the reaction Mo(acac)* → Mo(CH3C(O)CHC(CH2)O)* + H* on Mo(321), acac: acetylacetonate / harmonic transition-state theory on optB88-vdW//rev-vdW-DF2 (remark: the same calculation in rev-vdW-DF2 missed its lab check on barriers) / 200 °C forward rate constant, log10(k/s⁻¹): 7.7 / 300 °C forward rate constant, log10(k/s⁻¹): 8.5 / 400 °C forward rate constant, log10(k/s⁻¹): 9.1 / log10 of the reverse rate coefficient in s⁻¹ per surface site at 300 °C, for unit coverages of the reacting species: 3.0